Computed values

DFT-LDA run on ordered InTe0.5Se0.5 (P3m1, no. 156), 2D slab, 1 layer (remark: doubtful) finished: ionization potential = 5.9 eV
rev-vdW-DF2 run on Nb3CN2 (P-6m2, no. 187), neutral N on the C site, 24-atom cell finished: density of states within about 0.4 eV of the Fermi level = 0.360 states/eV per atom
r²SCAN run on Ti2Ag2SiGe (Pmn21, no. 31) finished: density of states within about 0.4 eV of the Fermi level = 0.689 states/eV per atom
GGA-PBE run on Ruddlesden-Popper Ba2PbO4 (I4/mmm) finished: lattice constant a = 4.384 Å, lattice constant c = 13.36 Å [lab value: a = 4.296, c = 13.3 Å (K2NiF4 type)]